CsPdO6I (P312), (11-20) surface, 10.3 Å film | HSE06 | surface energy: 1.0 J/m²